DFT results

PBEsol predicts that tetragonal BaNb2O6Sn (No. 123) (-3% (001) biaxial strain, out-of-plane dimension fixed) has an average nearest-neighbor distance of 2.141 angstrom, a min. Sn–1NN distance of 2.781 angstrom and a longest Sn bond length in the first coordination shell of 2.803 angstrom.
PBE gives orthorhombic Pb4SeSnTe4 (No. 44) (+2.4% uniaxial deformation along [001], cell otherwise fixed) an average nearest-neighbor distance of 3.124 angstrom, a min. Sn–1NN distance of 3.114 angstrom and a longest Sn bond length in the first coordination shell of 3.300 angstrom.
PBE+D3(BJ) predicts that hexagonal ReS2Te2V (No. 187) (+3% (0001) biaxial strain, out-of-plane dimension fixed) has an average nearest-neighbor distance of 2.554 angstrom, a min. V–1NN distance of 2.397 angstrom and a longest V bond length in the first coordination shell of 2.397 angstrom.
PBEsol gives an isolated sheet of Hf2Se6V (strained -2.4% along both in-plane axes) an average nearest-neighbor distance of 2.555 angstrom, a separation of the outermost nuclei along the surface normal of 3.304 angstrom, a min. Hf–1NN distance of 2.590 angstrom and a longest Hf bond length in the first coordination shell of 2.662 angstrom.
PBE gives an isolated sheet of S2Ta (strained +1% along both in-plane axes) an average nearest-neighbor distance of 2.491 angstrom, a separation of the outermost nuclei along the surface normal of 3.105 angstrom, a min. Ta–1NN distance of 2.491 angstrom and a longest Ta bond length in the first coordination shell of 2.491 angstrom.
r2SCAN+D3(BJ) predicts that rhombohedral Bi3SbTe6 (No. 160) (-1.5% (0001) biaxial strain, out-of-plane dimension fixed) has an average nearest-neighbor distance of 3.061 angstrom, a min. Te–1NN distance of 2.995 angstrom and a longest Te bond length in the first coordination shell of 3.230 angstrom.
r2SCAN gives monoclinic Ge2Si2TiZr (No. 3) (+1% (001) biaxial strain, out-of-plane dimension fixed) an average nearest-neighbor distance of 2.649 angstrom, a min. Zr–1NN distance of 2.683 angstrom and a longest Zr bond length in the first coordination shell of 3.394 angstrom.
PBEsol predicts that monoclinic GePt2Si (No. 11) (same cell size and shape as Ni2GeSi) has an average nearest-neighbor distance of 2.339 angstrom and a mean distance between the platinum site and the 10 closest atoms of 2.512 angstrom.
PBEsol predicts that osbornite (NTi) (+1.6% uniaxial deformation along [001], cell otherwise fixed) has an average nearest-neighbor distance of 2.103 angstrom, a min. Ti–1NN distance of 2.103 angstrom and a longest Ti bond length in the first coordination shell of 2.137 angstrom.
r2SCAN gives α-Ga4GeO8 (No. 12) (shear strain of +2.25% between the [010] and [001] directions) an average nearest-neighbor distance of 1.853 angstrom, a min. O–1NN distance of 1.824 angstrom and a longest O bond length in the first coordination shell of 2.080 angstrom.
PBEsol gives tetragonal GaNaTe2 (No. 122) (same cell size and shape as AgGaTe2) an average nearest-neighbor distance of 2.625 angstrom and a mean distance between the sodium site and the 4 closest atoms of 2.830 angstrom.
LDA predicts that cubic BaClF (No. 216) (same cell size and shape as SrFCl) has an average nearest-neighbor distance of 2.748 angstrom and a mean distance between the barium site and the 8 closest atoms of 2.748 angstrom.
r2SCAN gives rhombohedral HfMgO6SnZn (No. 146) (+2.4% uniaxial deformation along [0001], cell otherwise fixed) an average nearest-neighbor distance of 2.016 angstrom, a min. Mg–1NN distance of 2.041 angstrom and a longest Mg bond length in the first coordination shell of 2.194 angstrom.
PBEsol predicts that cubic Hg2O (No. 224) (same cell size and shape as Ag2O) has an average nearest-neighbor distance of 2.037 angstrom and a mean distance between the mercury site and the 2 closest atoms of 2.037 angstrom.
PBEsol gives an isolated sheet of Mo4S6SeTe (strained +3% along both in-plane axes) an average nearest-neighbor distance of 2.444 angstrom, a separation of the outermost nuclei along the surface normal of 3.419 angstrom, a min. S–1NN distance of 2.402 angstrom and a longest S bond length in the first coordination shell of 2.426 angstrom.
PBE+D3(BJ) predicts that hexagonal GaInS2 (No. 187) (+3% uniaxial deformation along [0001], cell otherwise fixed) has an average nearest-neighbor distance of 2.445 angstrom, a min. S–1NN distance of 2.386 angstrom and a longest S bond length in the first coordination shell of 2.503 angstrom.
PBE gives monoclinic MgO2Zn (No. 8) (+1.5% uniaxial deformation along [100], cell otherwise fixed) an average nearest-neighbor distance of 1.998 angstrom, a min. O–1NN distance of 1.990 angstrom and a longest O bond length in the first coordination shell of 2.035 angstrom.
PBE gives tetragonal Nd2O2Sb (No. 139) (+2% (110) biaxial strain, out-of-plane dimension fixed) an average nearest-neighbor distance of 2.584 angstrom, a min. Nd–1NN distance of 2.319 angstrom and a longest Nd bond length in the first coordination shell of 2.319 angstrom.
PBE gives tetragonal Al2Co4NbTi (No. 115) (+1% (001) biaxial strain, out-of-plane dimension fixed) an average nearest-neighbor distance of 2.546 angstrom, a min. Co–1NN distance of 2.546 angstrom and a longest Co bond length in the first coordination shell of 2.743 angstrom.
PBEsol predicts that monoclinic GaInN2 (No. 8) (+3% uniaxial deformation along [001], cell otherwise fixed) has an average nearest-neighbor distance of 2.015 angstrom, a min. N–1NN distance of 1.941 angstrom and a longest N bond length in the first coordination shell of 2.200 angstrom.
PBE gives CdZn3O4 (Amm2) (+1% biaxial strain in the (001) plane, other dimensions held) an average nearest-neighbor distance of 2.039 angstrom, a min. Zn–1NN distance of 1.986 angstrom and a longest Zn bond length in the first coordination shell of 2.077 angstrom.
PBEsol gives CeAlSn (I41md) (-2.4% biaxial strain in the (001) plane, other dimensions held) an average nearest-neighbor distance of 2.775 angstrom, a min. Ce–1NN distance of 3.260 angstrom and a longest Ce bond length in the first coordination shell of 3.413 angstrom.
PBE gives cubic AlFe2Nb (No. 225) (same cell size and shape as VFe2Al) an average nearest-neighbor distance of 2.469 angstrom and a mean distance between the niobium site and the 8 closest atoms of 2.469 angstrom.
PBEsol gives tetragonal AsCNaTi2 (No. 99) (-3.6% uniaxial deformation along [100], cell otherwise fixed) an average nearest-neighbor distance of 2.225 angstrom, a min. C–1NN distance of 2.032 angstrom and a longest C bond length in the first coordination shell of 2.074 angstrom.
PBEsol gives hexagonal C2SiZr (No. 186) (+3% (0001) biaxial strain, out-of-plane dimension fixed) an average nearest-neighbor distance of 2.002 angstrom, a min. Si–1NN distance of 1.913 angstrom and a longest Si bond length in the first coordination shell of 2.036 angstrom.
r2SCAN predicts that SrCaTi2O6 (Cmmm) (+2% biaxial strain in the (001) plane, other dimensions held) has an average nearest-neighbor distance of 2.093 angstrom, a min. O–1NN distance of 1.955 angstrom and a longest O bond length in the first coordination shell of 1.995 angstrom.
PBE gives 4H-CSi (+1.5% (0001) biaxial strain, out-of-plane dimension fixed) an average nearest-neighbor distance of 1.908 angstrom, a min. C–1NN distance of 1.905 angstrom and a longest C bond length in the first coordination shell of 1.919 angstrom.
r2SCAN gives rhombohedral BN2Sc (No. 160) (same cell size and shape as InBN2) an average nearest-neighbor distance of 1.723 angstrom and a mean distance between the scandium site and the 4 closest atoms of 2.045 angstrom.
PBEsol predicts that MgGe2ZnO4 (P3m1) (on the lattice of MgCd2ZnO4) has an average nearest-neighbor distance of 2.051 angstrom and a mean distance between the germanium site and the 4 closest atoms of 2.195 angstrom.
PBEsol gives ScYN2 (P4/mmm) (on the lattice of ScInN2) an average nearest-neighbor distance of 2.275 angstrom and a mean distance between the yttrium site and the 6 closest atoms of 2.283 angstrom.
PBEsol gives monoclinic O8ScTa2Y (No. 3) (+1.6% uniaxial deformation along [010], cell otherwise fixed) an average nearest-neighbor distance of 1.970 angstrom, a min. Y–1NN distance of 2.196 angstrom and a longest Y bond length in the first coordination shell of 2.340 angstrom.
PBE gives cubic MoOS (No. 216) (shear strain of +3.6% between the [001] and [110] directions) an average nearest-neighbor distance of 2.354 angstrom, a min. Mo–1NN distance of 2.335 angstrom and a longest Mo bond length in the first coordination shell of 2.462 angstrom.